{"compound": "ordered VSSe0.5Te0.5", "space_group": "P3m1", "system": "In incorporated on the vanadium sublattice (next to 3 Se and 3 Te), 8.33% In substitution", "method": "HSE03", "total spin moment ms of the cell [μ_B]": 13.79, "largest local magnetic moment (spin contribution) [μ_B]": 1.809}
{"compound": "InFe3O6", "space_group": "R3", "system": "Mg substituting for In, 1 in 4", "method": "optB88-vdW", "total spin moment ms of the cell [μ_B]": 19, "largest local magnetic moment (spin contribution) [μ_B]": 3.652}
{"compound": "t-HfO2", "system": "N incorporated on the O sublattice, 25% N doping, +1% biaxial strain in the (001) plane", "method": "r2SCAN", "total spin moment ms of the cell [μ_B]": 1, "largest local magnetic moment (spin contribution) [μ_B]": 0.665}
{"compound": "ScAl3O6", "space_group": "R3", "system": "Zr substituting for Sc, 1 in 4", "method": "PBEsol", "total spin moment ms of the cell [μ_B]": 0.998, "largest local magnetic moment (spin contribution) [μ_B]": 0.469}
{"compound": "TiSi2O6", "space_group": "C2", "system": "V substituting for Ti, 1 in 4", "method": "PBE+U", "total spin moment ms of the cell [μ_B]": 1.001, "largest local magnetic moment (spin contribution) [μ_B]": 0.968}
{"compound": "GeP", "system": "Si incorporated on the P sublattice (site 1 of 3) in a sheet, 1 out of 18", "method": "PBE+D3", "total spin moment ms of the cell [μ_B]": 1, "largest local magnetic moment (spin contribution) [μ_B]": 0.187}
{"compound": "β-Si3N4", "space_group": "P6_3/m", "system": "Ga incorporated on the Si sublattice, 8.33% Ga substitution", "method": "PBE+D4", "remark": "doubtful", "total spin moment ms of the cell [μ_B]": 0.000, "largest local magnetic moment (spin contribution) [μ_B]": 0.000}
{"compound": "Cd4SeTe3", "space_group": "R3m", "system": "V substituting for Cd (site 1 of 4), 25% V", "method": "PBE", "total spin moment ms of the cell [μ_B]": 2.959, "largest local magnetic moment (spin contribution) [μ_B]": 2.540}
{"compound": "ordered MoSe0.5Te1.5", "space_group": "P3m1", "system": "Bi incorporated on the Te sublattice (site 2 of 3), 16.7% Bi substitution", "method": "PBE", "remark": "doubtful", "total spin moment ms of the cell [μ_B]": 0.119, "largest local magnetic moment (spin contribution) [μ_B]": 0.082}
{"compound": "KH3F4", "space_group": "R-3c", "system": "neutral F vacancy (next to 1 H), 32-atom cell", "method": "PBE", "total spin moment ms of the cell [μ_B]": 1, "largest local magnetic moment (spin contribution) [μ_B]": 0.377}
{"compound": "BiSb3Se2Te4", "space_group": "Cm", "system": "neutral Sb vacancy (site 3 of 3), 30-atom cell", "method": "r²SCANh", "total spin moment ms of the cell [μ_B]": 1, "largest local magnetic moment (spin contribution) [μ_B]": 0.073}
{"compound": "Al3As2Sb", "space_group": "I-4m2", "system": "neutral Al-on-Sb antisite, supercell of 30 atoms", "method": "HSE06", "total spin moment ms of the cell [μ_B]": 1.999, "largest local magnetic moment (spin contribution) [μ_B]": 0.160}
{"compound": "ordered Cs0.75Rb0.25F", "space_group": "Pm-3m", "system": "neutral F vacancy defect (next to 6 Cs), supercell of 32 atoms", "method": "r2SCAN", "total spin moment ms of the cell [μ_B]": 1, "largest local magnetic moment (spin contribution) [μ_B]": 0.022}
{"compound": "BP", "space_group": "R3m", "system": "O incorporated on the P sublattice, 1 out of 25", "method": "r2SCAN", "total spin moment ms of the cell [μ_B]": 0.999, "largest local magnetic moment (spin contribution) [μ_B]": 0.033}
{"compound": "InAlPAs", "space_group": "R3m", "system": "neutral In vacancy, 28-atom cell", "method": "LDA", "remark": "doubtful: the moment doesn't fit the electron count, so bands are partly filled on this k-mesh", "total spin moment ms of the cell [μ_B]": 0.778, "largest local magnetic moment (spin contribution) [μ_B]": 0.490}
{"compound": "HfSnS4", "space_group": "P-3m1", "system": "Nb substituting for Hf, 1 in 4", "method": "r²SCAN+rVV10", "remark": "doubtful", "total spin moment ms of the cell [μ_B]": 1, "largest local magnetic moment (spin contribution) [μ_B]": 0.709}
{"compound": "rocksalt RbBr", "space_group": "Fm-3m", "system": "neutral Rb vacancy defect, supercell of 32 atoms", "method": "PBEsol", "total spin moment ms of the cell [μ_B]": 0.982, "largest local magnetic moment (spin contribution) [μ_B]": 0.074}
{"compound": "ordered Ge0.5Si2.5N4", "space_group": "Pm", "system": "Al incorporated on the Si sublattice (site 4 of 5), 20% Al substitution", "method": "SCAN", "remark": "doubtful", "total spin moment ms of the cell [μ_B]": 1}
{"compound": "SnSi5C6", "space_group": "P3m1", "system": "neutral Si vacancy defect (site 2 of 5), supercell of 48 atoms", "method": "r2SCAN", "remark": "doubtful: the moment doesn't fit the electron count, so bands are partly filled on this k-mesh", "total spin moment ms of the cell [μ_B]": 1.121, "largest local magnetic moment (spin contribution) [μ_B]": 0.373}
{"compound": "Mg2TiGeO6", "space_group": "R3", "system": "Bi substituting for Mg (site 1 of 2), 1 in 8", "method": "r2SCAN", "remark": "doubtful", "total spin moment ms of the cell [μ_B]": 1, "largest local magnetic moment (spin contribution) [μ_B]": 0.240}
{"compound": "In2GaAl2P5", "space_group": "Cm", "system": "neutral In vacancy (site 2 of 2), 30-atom cell", "method": "WC", "remark": "doubtful", "total spin moment ms of the cell [μ_B]": 0.407, "largest local magnetic moment (spin contribution) [μ_B]": 0.075}
{"compound": "PbF2", "space_group": "R-3m", "system": "Se incorporated on the F sublattice, biaxial ε∥ = -3% on (111), doping level 1/16", "method": "PBE", "total spin moment ms of the cell [μ_B]": 1, "largest local magnetic moment (spin contribution) [μ_B]": 0.251}
{"compound": "Mg2OsH6", "space_group": "Fm-3m", "system": "Li incorporated on the Mg sublattice, 1 out of 16", "method": "PBEsol", "total spin moment ms of the cell [μ_B]": 1, "largest local magnetic moment (spin contribution) [μ_B]": 0.158}
{"compound": "NbOCl3", "space_group": "P-421m", "system": "N substituting for O, 25% N", "method": "LDA", "total spin moment ms of the cell [μ_B]": 1, "largest local magnetic moment (spin contribution) [μ_B]": 0.300}
{"compound": "HfSnSe4", "space_group": "P-3m1", "system": "neutral Hf vacancy defect, supercell of 24 atoms", "method": "PBE+D3(BJ)", "remark": "doubtful", "total spin moment ms of the cell [μ_B]": 0.335, "largest local magnetic moment (spin contribution) [μ_B]": 0.035}
{"compound": "MgCdPI", "space_group": "P3m1", "system": "neutral P-on-I antisite, -1% biaxial strain in the (0001) plane of the ordered structure, 36-atom supercell", "method": "r2SCAN", "remark": "doubtful: the moment doesn't fit the electron count, so bands are partly filled on this k-mesh", "total spin moment ms of the cell [μ_B]": 1, "largest local magnetic moment (spin contribution) [μ_B]": 0.075}
{"compound": "ordered Sn0.5Si0.5O2", "space_group": "Cmmm", "system": "Bi incorporated on the Sn sublattice, doped at 1 in 4, biaxially strained by +2% in the (001) plane (tetragonal {001})", "method": "LDA", "remark": "doubtful", "total spin moment ms of the cell [μ_B]": 0.245, "largest local magnetic moment (spin contribution) [μ_B]": 0.051}
{"compound": "LuGaO3", "space_group": "P3m1", "system": "Zr incorporated on the Lu sublattice, ε_biaxial = -3.6%, strain plane (0001) in the ordered-cell basis, Zr doping level 25%", "method": "PBE", "remark": "doubtful", "total spin moment ms of the cell [μ_B]": 0.000, "largest local magnetic moment (spin contribution) [μ_B]": 0.000}
{"compound": "ordered Mg0.75Zn0.25O", "space_group": "C2/m", "system": "neutral Zn vacancy defect, supercell of 32 atoms", "method": "PBE+D3", "total spin moment ms of the cell [μ_B]": 1.961, "largest local magnetic moment (spin contribution) [μ_B]": 0.173}
{"compound": "Sc2In2GaN5", "space_group": "Cm", "system": "C substituting for N (site 4 of 5), 1 in 15", "method": "r2SCAN", "total spin moment ms of the cell [μ_B]": 1, "largest local magnetic moment (spin contribution) [μ_B]": 0.366}
{"compound": "ferroelectric LiTaO3", "space_group": "R3c", "system": "W incorporated on the Ta sublattice, 1 out of 8", "method": "PBE", "remark": "doubtful", "total spin moment ms of the cell [μ_B]": 0.333, "largest local magnetic moment (spin contribution) [μ_B]": 0.254}
{"compound": "LaNdH6", "space_group": "R-3m", "system": "Y substituting for Nd, 1 in 4", "method": "WC", "total spin moment ms of the cell [μ_B]": 9.469, "largest local magnetic moment (spin contribution) [μ_B]": 3.190}